Calculated properties

Crystal, Space group, Case, Functional, Remark, Result
α-cristobalite SiO2(101) slab with single (Q3) silanols at a coverage of 4.9 nm⁻², -, "surface O atom (bonded to H and Si, and to W of the adsorbate; donating an H bond to O; 0.2 Å below the adsorbate-free surface's top heavy atom) beside intact adsorbed WO2Cl2, θ = 0.61 nm⁻²", r2SCAN+rVV10, -, bond length O-H 0.98 Å; bond length O-Si 1.66 Å; bond length O-W (to the adsorbate) 2.47 Å; hydrogen-bond length from H to its acceptor (donated to O) 2.16 Å
clean a-Al2O3 slab, -, "surface O atom (bonded to H and 2 Al; level with the adsorbate-free surface's top heavy atom) beside reacted EtSH (split into C2H5S (on Al) and H (on O)), θ = 0.90 nm⁻²", HSE06 ΔSCF on r2SCAN+rVV10 geometries, "its lab check passed, but had no case like this; one small patch, and a learned potential made the glass; other products may be lower", "core-level O 1s binding energy (from the vacuum level of the adsorbate-free surface, calibrated to one measured line) 538.78 eV; core-level O 1s binding-energy shift (relative to the substrate's own line) 1.96 eV"
SiC, "P6_3mc, No. 186", "wurtzite, (0001)[1-100] shear, all other stress components relaxed", r2SCAN meta-GGA, -, strain energy (at 1.4% shear strain) 1.0 meV/atom; strain energy (at 3.5% shear strain) 6.5 meV/atom; strain energy (at 7% shear strain) 26.0 meV/atom; strain energy (at 10.5% shear strain) 57.9 meV/atom; strain energy (at 14% shear strain) 101.6 meV/atom; strain energy (at 17.5% shear strain) 156.1 meV/atom
ordered Hf0.5Zr0.5O2, "Pc, No. 7", "Y atom occupying a Zr lattice site adjacent to a N atom occupying an O lattice site (YZr–NO), polar orthorhombic phase, Hf and Zr in alternate (001) planes, charge +1, spin 1/2, on the O site with 2 Hf and 1 Zr at a mean 2.11 Å, about C1 symmetry, nucleus: O with 2 Hf at 2.06 to 2.24 Å, 1 Zr at 2.15 Å and 1 Y at 2.34 Å, 2.77 Å from the atom with the most spin", HSE06 hybrid DFT, -, isotropic ¹⁷O hyperfine coupling a -2.92 MHz; axial ¹⁷O hyperfine coupling b (A∥ = a + 2b) -1.99 MHz; quadrupole coupling eQVzz/h of ¹⁷O 1.28 MHz; field-gradient asymmetry η 0.84; net spin on the atom (in its Voronoi cell) 0.009 electrons; net p spin on the atom (in its PAW sphere) 0.008 electrons
rhombohedral Bi2Te3, -, "Sb atom occupying a Bi lattice site (SbBi), best-case growth conditions for incorporation, μ_Sb = 0 eV and μ_Bi = -0.34 eV with the elemental standard states as zero", r2SCAN+rVV10 with HSE06 band edges, the defect may not keep this charge in a larger cell; not checked against measurements, formation energy with Fermi level at valence band top (charge -2) 2.67 eV
the reaction Al(N(CH3)2)3* + Ti(CH3)Cl3* → Al(N(CH3)2)3Cl* + Ti(CH3)Cl2* on Al-terminated Al3Ti(110), -, -, harmonic transition-state theory on r2SCAN+rVV10//rev-vdW-DF2, the same calculation in rev-vdW-DF2 missed its lab check on barriers; may include the slab's own magnetism, "log10 of the backward rate constant in s⁻¹ (300 °C, per site at unit coverages) 5.5"
wurtzite AlN, P63mc, "Ga on Al's site next to a vacancy of N, net spin 0 μB at charge +3 and 1 μB at charge +2", r2SCAN + one-dimensional multiphonon theory with HSE06 coupling, "other routes probably dominate; the repulsion is overstated; such values missed their lab check badly, and real capture can be far faster", direct multiphonon capture cross-section at 300 K (hole capture at charge +2) 1.3e-24 cm²
Ni2Si, "Pnma, No. 62", "interstitial P (P_{i}) diffusion, P on the Si site with that atom kicked out in the ground state, along the fastest diffusion direction, [010], at 1 bar P2, assuming a dilute solution and no compound formation", RPBE + harmonic transition-state theory on rescaled r2SCAN geometries and vibrations, "not checked against measurements; the lowest interstitial has a host atom off its site, which may take a high barrier to reach; in the undisturbed crystal it would dissolve less, bind to vacancies more strongly and perhaps move faster; the small cell strains the saddle, raising its energy; reaching this path from the most stable site may cost more", log10 of the permeability in atoms/(m s) (100 °C) -24.1; log10 of the permeability in atoms/(m s) (400 °C) -5.5; log10 of the permeability in atoms/(m s) (800 °C) 3.2
aqueous Si(OSiH3)2(O⁻)-OSiH3, -, before any attack on the bond shown by the dash, B3LYP-D4/C-PCM, continuum solvation is poor at so high a charge, Si-O distance (bond to the leaving group) 1.660 Å
"Pca2₁ ZrO2 with 6.25% Ga on cation sites, compensated by vacancies on 1.56% of O sites", -, "εxx = εyy = +2% referred to the polar phase's (001) plane, this phase's own lowest-energy orientation, one SQS realization, Zr30Ga2O63", HSE06 on r2SCAN+rVV10 geometries, not checked against measurements, highest filled level relative to the polar Pca21 film's (aligned at the anions) -0.02 eV; lowest empty level relative to the polar Pca21 film's (aligned at the anions) 0.03 eV
third TS in breaking the Si-Ge bond of the SiGe model cluster Si(OH)3-Ge(GeH3)3 with F⁻ ions in water, -, "3 further explicit waters, etchant at 1 mol/L, associative path; at this point: H transfer", ωB97M-V/SMD//B3LYP-D4, -, intrinsic atomic orbital charge on the central Si 1.96 e; intrinsic atomic orbital charge on the leaving Ge -0.26 e
wurtzite GaN, "P6_3mc, No. 186", "Zn atom occupying a Ga lattice site adjacent to a F atom occupying a N lattice site (ZnGa–FN), charge 0, spin 1/2, about C1 symmetry, nucleus: Zn with 3 N at 1.96 to 1.98 Å and 1 F at 2.20 Å, part of the defect, 3.43 Å from the atom with the most spin", HSE06 hybrid DFT, this charge is never the stable one; the isotropic part lacks core polarization, isotropic ⁶⁷Zn hyperfine coupling a 2.49 MHz; axial ⁶⁷Zn hyperfine coupling b (A∥ = a + 2b) 1.33 MHz
MgO, Fm-3m, "N on O's site, net spin 1 μB at charge +2 and 2 μB at charge +1", DD-r2SCAN + one-dimensional multiphonon theory with HSE06 coupling, "one charge is never the lowest (negative U); one vibration describes it poorly; such values missed their lab check badly, and real capture can be far faster", direct multiphonon capture cross-section at 300 K (hole capture at charge +1) 1.2e-22 cm²
"amorphous multicomponent oxide with In, Ga and Zn cations in a mole ratio of 3:1:2", -, "Zn atom (bonded to 5 O; 3.92 Å from the defect) at an O vacancy (charge +2; the missing O was bonded to 2 In and 1 Zn; nearest metals Zn at 2.2 Å, In at 2.6 Å, In at 2.6 Å, Zn at 2.9 Å and In at 3.1 Å)", r2SCAN meta-GGA, such values missed their lab check; a learned potential made the glass, quadrupole coupling C_Q of ⁶⁷Zn 16.2 MHz; field-gradient asymmetry η 0.63
ordered ZnSe0.25S0.75, "P-43m, No. 215", "C atom occupying a Se lattice site (CSe), alloy with ordered site occupancies", HSE06 hybrid DFT, a further charge may be stable; a charge may not be stable, highest stable charge 4 e
Cl-terminated Si(001)-(2×1), -, "neutral N atom on Si's site, 2.36 nm² slab cell", r2SCAN+rVV10, this method missed its lab check; includes a rearrangement of the surface; other bonds change too; the dopant has lost some of that site's bonds, segregation energy from the ninth atomic layer to the top atomic layer (negative if favourable) -0.78 eV
vapor-phase conversion of CuCl into CuHBrCl via HBr oxidative addition, -, -, CCSD(T)//ωB97X-D3(BJ), "the same calculation in ωB97M-V missed its lab check on activation energies; its basis overbinds saddles with such heavy atoms, so the barrier is probably too low", "activation enthalpy at 298 K (from separated reactants, triplet path) 236.8 kJ/mol"
diamond-cubic Ge, Fd-3m, "Si on Ge's site next to interstitial F, at the measured lattice, charge +1, C1 symmetry, local vibrational mode: the 2nd highest of 4, an asymmetric Ge-Si-Ge stretch", DFT (PBEsol), -, "harmonic wavenumber (64-site cell, one k-point) 405 cm-1"
surface reaction MoO2F2_ads → MoO2F_ads + F_ads on Mo(110) with 10.7 × 10¹⁴ cm⁻² of preadsorbed O, -, simulation cell of 1.12 nm² in the surface plane, harmonic transition-state theory on rev-vdW-DF2, "this method missed its lab check on clean surfaces' barriers; the layer rearranges into a higher form than its reference, and a lower one may exist; the layer has a lower arrangement that the search missed", log10 of the forward rate constant in s⁻¹ (200 °C) 10.2; log10 of the forward rate constant in s⁻¹ (300 °C) 10.6; log10 of the forward rate constant in s⁻¹ (400 °C) 10.9
rock-salt ZnO with 1 Be for Zn in 16 formula units, -, "stress-free, space group R3m, pseudocubic axes a ≤ b ≤ c", DFT (PBEsol), not checked against measurements; includes local shifts around the defects, mean polar displacement of Zn along a 0.038 Å; mean polar displacement of Zn along b 0.038 Å; mean polar displacement of Zn along c 0.038 Å; ionic polarization from formal charges 17.9 μC/cm²
"(Zn, Nb) co-doped SrZrO3 perovskite (1 Zn and 2 Nb on Zr sites per 8 f.u.)", -, "lowest-energy configuration found, zero stress, SG P-1, pseudocubic a ≤ b ≤ c, single-domain, 0 K, strain held fixed", DFT-LDA, not checked against measurements, permittivity between fields of ±1 MV/cm (along b) 43.0; polarization induced by 1 MV/cm (along b) 3.72 μC/cm²; energy density stored at 1 MV/cm (along b) 1.84 J/cm³
WSi2, I4/mmm, "(111) surface, C11b structure, 16.3 Å slab, relaxed in the 1×1 cell, cut between atomic planes 0.37 Å apart, with Si outermost on both sides, for the W atom 0.67 Å below the outermost atom", r2SCAN meta-GGA, -, outward displacement from the bulk site -0.11 Å; lateral displacement from the bulk site 0.05 Å; Bader charge 0.16 e; shortest W-Si distance 2.447 Å
H_fcc/Ru(0001) at θ_H = 1, -, "N atom (bonded to H, C and Si; one of 2 alike) of intact adsorbed SiH2(NHtBu)2, θ = 0.63 nm⁻²", PBEsol ΔSCF on r2SCAN+rVV10 geometries, "its lab check passed, but had no case like this; at best metastable, as a reacted form is lower", "core-level N 1s binding energy (from the Fermi level, calibrated to one measured line) 397.93 eV"
Ge–Si bond oxidation in GeH2(OH)-SiH3 (SiGe cluster model) by aqueous H2SO5, -, stepwise oxidation by 1 molar preassociated etchant with 3 added explicit waters, r2SCAN-D4/SMD//B3LYP-D4, this method missed its lab check; the change with temperature is unreliable; ωB97M-V's barriers for Ge and SiGe are far above those from measured etch rates, "log10 of the Eyring rate per bond in s⁻¹ (80 °C, 1 mol/L of preassociated etchant) 1.4; log10 of the Eyring rate per bond in s⁻¹ (130 °C, 1 mol/L of preassociated etchant) 1.6"
bixbyite In2O3, -, "interstitial O adjacent to a Ti atom occupying an In lattice site (O_{i}–Ti_{In}), In site (6 × O, 2.13–2.23 Å), q = -1", r2SCAN meta-GGA, "such values missed their lab check, which had only other elements", initial-state In 3d binding-energy shift from the perfect crystal (one atom 2.7 Å from the defect's centre) -0.49 eV; initial-state In 3d binding-energy shift from the perfect crystal (one atom 2.8 Å from the defect's centre) -0.48 eV; initial-state In 3d binding-energy shift from the perfect crystal (one atom 3.0 Å from the defect's centre) -0.15 eV; initial-state In 3d binding-energy shift from the perfect crystal (one atom 3.2 Å from the defect's centre) -0.33 eV
monoclinic HfO2, P21/c, "Mg on Hf's site next to Ta on Hf's site, charge 0, spin 1/2, about C1 symmetry, nucleus: O with 3 Hf at 2.04 to 2.18 Å, 2.73 Å from the atom with the most spin", HSE06 hybrid DFT, this charge is never the stable one, net p spin on the atom (in its PAW sphere) 0.039 electrons
Zr(CH3O)(MeCp)2 adsorbed on Si-terminated ZrSi2(021) (axes c < a < b), -, -, optB88-vdW//rev-vdW-DF2, the same calculation in rev-vdW-DF2 missed its lab check, "formation energy (against Zr(s), CH4(g), H2O(g) and H2(g)) 8.66 eV"
"SnH2(CH3)2 + BH3 → SnH3(CH3) + BH2CH3 TS (ligand exchange, gas phase)", -, on the S = 0 spin surface, ωB97X-D3(BJ), -, Sn-C distance (breaking bond) 2.23 Å; Sn-C Mayer bond order (breaking bond) 0.70; B-H distance (breaking bond) 1.21 Å; B-H Mayer bond order (breaking bond) 0.83; Sn-H distance (forming bond) 2.31 Å; Sn-H Mayer bond order (forming bond) 0.12
aqueous Sc-N scission with HF2⁻ as the etching species (Sc(OH)2(H2O)-NHSc(OH)2(H2O) cluster for ScN), -, "3 extra explicit H2O, [etchant] = 1 M, incoming ligand coordinates to the metal first", ωB97M-V/C-PCM//B3LYP-D4, "this method missed its lab check; the change with temperature is unreliable; the metal has fewer neighbors than in many solids, so may react far more easily than its film; the metal may hold too few waters; ωB97M-V's barriers on metals are below measured ones; forms with a further bridge, which can be much lower, were left out", "log10 of the Eyring rate per bond in s⁻¹ (80 °C, 1 mol/L of etchant) 4.9"
tetragonal SrTiO3, I4/mcm, "Pt on Ti's site, charge +1, spin 1/2, about C1 symmetry, nucleus: Pt with 6 O at 1.93 to 1.99 Å, part of the defect and with the most spin", DD-PBE0 on HSE06 geometries, "transition-metal guests' couplings missed their lab check; some of the distortion may be the host's own; the orbital term is left out, and may be large", axial ¹⁹⁵Pt hyperfine coupling b (A∥ = a + 2b) -208 MHz
wurtzite Zn0.67Mg0.33O(0001) film sandwiched between two Mo(110) electrodes under short-circuit boundary conditions, -, "film of 8 cation monolayers, minority cations ordered in zigzag chains, bcc Mo strained in-plane to the film, single-domain", r2SCAN+rVV10, not checked against measurements, mean out-of-plane polar cation-anion offset in the bulk 0.61 Å
Si-substituted Σ5 (210)[001] STGB (Al site) of CsCl-type NiAl, -, GB solute coverage = 2.73 atoms nm⁻², LAK + Landauer transport, the same calculation in r2SCAN missed its lab check on pure metals' clean boundaries; may not be converged, specific resistance added to the clean boundary's 0.061 fΩ m²; specific resistance 0.912 fΩ m²; mean electron reflection probability 48.1 %; Landauer conductance per area 0.5271 ×10¹⁵ S/m²